Crystal, Space group, System, Functional, Remark, Result
gas-phase ligand exchange Ir(acac)(CO)2 + AlCl3 → IrCl(CO)2 + Al(acac)Cl2, -, acac: acetylacetonate, ωB97M-V//ωB97X-D3(BJ), not checked against measurements, "ΔHTS (298 K, singlet, step 1 of 2, vs. separated reactants) -90.7 kJ mol⁻¹"
"layered hexagonal Al0.83Sc0.17N alloyed with Lu (2.08% of the cation sublattice), flat layers imposed", -, "stress-free, Al39Sc8LuN48 SQS supercell, one configuration", r²SCAN+rVV10, -, volume per cation 20.83 Å^3; unit-cell c/a ratio 1.253
non-crystalline In-Ga oxide of metal composition In:Ga = 3:1, -, "Ga atom (neighbours O at 1.83, 1.89, 1.89 and 2.06 Å; nearest metal In at 2.96 Å; 1.69 Å from the defect) at an O vacancy (charge +1; the missing O was bonded to 3 In and 1 Ga; nearest metals Ga at 1.7 Å, In at 1.9 Å, In at 2.4 Å, In at 3.2 Å and Ga at 3.4 Å)", LAK on r²SCAN geometries, a learned potential made the glass; it may ionize in a larger cell; this form is never the stable one in HSE06, s-orbital spin population in the atom's PAW sphere 0.043 electrons; on-site p spin magnetisation within the PAW radius 0.047 electrons; d-orbital spin population in the atom's PAW sphere 0.010 electrons
gaseous InMe2(SH)⁺, -, "doublet, cation of: dimethyl(sulfanyl)indium", ωB97X-D3(BJ), -, In partial atomic charge (Hirshfeld) 0.76 e; stockholder (Hirshfeld) charge on each methyl ligand -0.04 e; Hirshfeld charge q(SH) 0.32 e; Hirshfeld Nα − Nβ for the In atom 0.02; spin population (Hirshfeld) of each Me ligand 0.01; Hirshfeld spin population on the sulfanyl ligand 0.96
decomposition of adsorbed CH3NC(CH3)(O)NCH3 to adsorbed CH3NC(CH3)O and adsorbed CH3N on the Ni(111) surface, -, -, optB88-vdW//rev-vdW-DF2, the same calculation in rev-vdW-DF2 missed its lab check, barrier height from the adsorbed reactant to the transition state 0.26 eV
InGaZnO4, P2/m, "H_i–O_i pair, cation-ordered structure, total magnetic moment 1 μB for q = 0 and 0 μB for q = -1", HSE06, one charge is never the lowest (negative U), generalised configuration coordinate offset ΔQ between the 0 and -1 charge states 6.08 amu^½ Å; largest atomic displacement between the 0 and -1 charge states 0.54 Å
amorphous Al2O3 with 7.2 OH/nm², -, "reaction O-[C4H12NSi]* + AlMe3 → O-AlMe2* + [C4H12NSi]Me (AlMe3 = trimethylaluminium) at a full inhibitor layer of bis(dimethylamino)dimethylsilane (bound by SiMe2(NMe2)2 + H* → SiC4H12N* + C2H7N; 1.8 per nm²), less one molecule per cell,, 1.11 nm² surface unit cell, gas-phase pressure of 10 Pa", transition-state theory on ωB97M-V//r²SCAN+rVV10, "not checked against measurements; from a constrained structure, not a true saddle; one patch of a glass that a learned potential made; other bonds change too; the slab has a lower form; with estimated vibrations", "log10 of the surface reaction rate constant relative to the adsorbed state, k in s⁻¹, T = 250 °C 0.1"
HfO2 layer on the (001) surface of silicon, -, O atom (bonded to 3 Hf at 2.08 to 2.13 Å; 6.5 Å into the amorphous HfO2 from the interface) in a stack, HSE06 ΔSCF, atoms' shifts narrowly missed their lab check; one small model of the interface, oxygen 1s binding energy minus its average over the interior of the amorphous HfO2 layer 0.11 eV